First-principles data

Crystal & Space group & System & Functional & Density of states within about 0.4 eV of the Fermi level [states/eV per atom] \\
\hline
SnNb4C2P & P-6m2, No. 187 & indium at the tin position, 1 in 4 & GGA-PBEsol & 0.420 \\
AlMo3W2N6 & P3m1, No. 156 & - & r²SCAN & 0.554 \\